First-principles data

| Formula | Functional | Remark | Threshold shift [V] | Added thickness [Å] | Energy per cation from its crystalline oxide [eV] |
|---|---|---|---|---|---|
| amorphous SiO2/largely crystalline HfO2 with an oxide layer of 50% Mo and 50% Yb | DFT-r2SCAN | a learned potential made the glass | -0.118 | 3.447 | -0.090 |
| amorphous SiO2/predominantly crystalline HfO2 with an oxide layer of 75% magnesium and 25% scandium | DFT-r2SCAN | a learned potential made the glass | -0.385 | 1.621 | 0.106 |
| amorphous SiO2/predominantly crystalline HfO2 with an oxide layer of 75% aluminum and 25% gadolinium | DFT-r2SCAN | a learned potential made the glass | -0.094 | 2.141 | 0.272 |
| amorphous SiO2/largely crystalline HfO2 with a layer of Ba oxide | DFT-r2SCAN | a learned potential made the glass | -1.329 | 3.109 | -1.415 |
| amorphous SiO2/largely crystalline HfO2 with an oxide layer of 50% Be and 50% Mg | DFT-r2SCAN | a learned potential made the glass | -0.134 | 1.298 | 0.289 |
| amorphous SiO2/predominantly crystalline HfO2 with an oxide layer of 75% bismuth and 25% lanthanum | DFT-r2SCAN | a learned potential made the glass | -0.705 | 3.059 | -0.476 |
| amorphous SiO2/largely crystalline HfO2 with a layer of Nb oxide at 10.9×10¹⁴ cations/cm² | DFT-r2SCAN | a learned potential made the glass; this method failed its lab check | -0.447 | 5.015 | 0.113 |
| amorphous SiO2/predominantly crystalline HfO2 with an oxide layer of 75% cerium and 25% technetium | DFT-r2SCAN | a learned potential made the glass | -0.520 | 3.719 | 0.527 |
| amorphous SiO2/largely crystalline HfO2 stack with an Al–Ce oxide layer (50% Al, 50% Ce) at a total cation areal density of 10.9×10¹⁴ cm⁻² | DFT-r2SCAN | a learned potential made the glass; this method failed its lab check | -0.475 | 3.705 | 0.442 |
| amorphous SiO2/predominantly crystalline HfO2 with an oxide layer of 75% germanium and 25% indium | DFT-r2SCAN | a learned potential made the glass | -0.107 | 2.643 | 0.327 |
| amorphous SiO2/largely crystalline HfO2 with an oxide layer of 75% Sn and 25% Sr | DFT-r2SCAN | a learned potential made the glass | -0.288 | 2.699 | 0.205 |
| amorphous SiO2/largely crystalline HfO2 with a layer of Pm oxide at 3.6×10¹⁴ cations/cm² | DFT-r2SCAN | a learned potential made the glass; this method failed its lab check | -0.421 | 1.314 | -0.361 |
| amorphous SiO2/predominantly crystalline HfO2 with an oxide layer of 75% gallium and 25% tungsten | DFT-r2SCAN | a learned potential made the glass | 0.185 | 2.663 | 0.264 |
| amorphous SiO2/predominantly crystalline HfO2 with an oxide layer of 75% tantalum and 25% yttrium | DFT-r2SCAN | a learned potential made the glass | -0.207 | 3.146 | 0.069 |
| amorphous SiO2/largely crystalline HfO2 with a layer of Ga oxide | DFT-r2SCAN | a learned potential made the glass | 0.137 | 2.053 | 0.316 |
| amorphous SiO2/predominantly crystalline HfO2 with an oxide layer of 75% holmium and 25% barium | DFT-r2SCAN | a learned potential made the glass | -0.553 | 2.645 | -0.484 |
| amorphous SiO2/largely crystalline HfO2 with a layer of In oxide at 3.6×10¹⁴ cations/cm² | DFT-r2SCAN | a learned potential made the glass; this method failed its lab check | -0.152 | 1.203 | 0.361 |
| amorphous SiO2/predominantly crystalline HfO2 with an oxide layer of 75% promethium and 25% tin | DFT-r2SCAN | a learned potential made the glass | -0.425 | 2.654 | -0.037 |
| amorphous SiO2/largely crystalline HfO2 with an oxide layer of 75% Sm and 25% Ta | DFT-r2SCAN | a learned potential made the glass | -0.351 | 2.965 | -0.182 |
| amorphous SiO2/predominantly crystalline HfO2 with an oxide layer of 50% indium and 50% uranium | DFT-r2SCAN | a learned potential made the glass | -0.140 | 3.268 | 0.360 |
| amorphous SiO2/predominantly crystalline HfO2 with an oxide layer of 50% beryllium and 50% tin | DFT-r2SCAN | a learned potential made the glass | -0.002 | 1.899 | 0.676 |
| amorphous SiO2/largely crystalline HfO2 with an oxide layer of Be, at 10.9×10¹⁴ cations/cm² | DFT-r2SCAN | a learned potential made the glass; this method failed its lab check | -0.054 | 1.651 | 0.500 |
| amorphous SiO2/predominantly crystalline HfO2 with an oxide layer of 75% gallium and 25% yttrium | DFT-r2SCAN | a learned potential made the glass | -0.030 | 2.205 | 0.161 |
| amorphous SiO2/predominantly crystalline HfO2 with an oxide layer of 50% germanium and 50% radium | DFT-r2SCAN | a learned potential made the glass | -0.895 | 3.249 | -0.780 |
| amorphous SiO2/largely crystalline HfO2 with an oxide layer of 50% Sc and 50% Te | DFT-r2SCAN | a learned potential made the glass | -0.511 | 2.896 | -0.095 |
| amorphous SiO2/predominantly crystalline HfO2 with an oxide layer of 50% lanthanum and 50% scandium | DFT-r2SCAN | a learned potential made the glass | -0.437 | 2.522 | -0.133 |
| amorphous SiO2/predominantly crystalline HfO2 with an oxide layer of 75% tin and 25% lithium | DFT-r2SCAN | a learned potential made the glass | -0.307 | 2.293 | 0.380 |
| amorphous SiO2/predominantly crystalline HfO2 with an oxide layer of 75% rubidium and 25% titanium | DFT-r2SCAN | a learned potential made the glass | -1.564 | 2.786 | -1.530 |
| amorphous SiO2/predominantly crystalline HfO2 with an oxide layer of 50% lanthanum and 50% lutetium | DFT-r2SCAN | a learned potential made the glass | -0.413 | 2.692 | -0.187 |
| amorphous SiO2/predominantly crystalline HfO2 with an oxide layer of 75% aluminum and 25% vanadium | DFT-r2SCAN | a learned potential made the glass | 0.284 | 2.327 | 0.287 |
| amorphous SiO2/largely crystalline HfO2 stack with an Ta–W oxide layer (50% Ta, 50% W) at a total cation areal density of 3.6×10¹⁴ cm⁻² | DFT-r2SCAN | a learned potential made the glass; this method failed its lab check | -0.165 | 2.025 | 0.239 |
| amorphous SiO2/predominantly crystalline HfO2 with an oxide layer of 75% zirconium and 25% gallium | DFT-r2SCAN | a learned potential made the glass | -0.152 | 2.529 | 0.383 |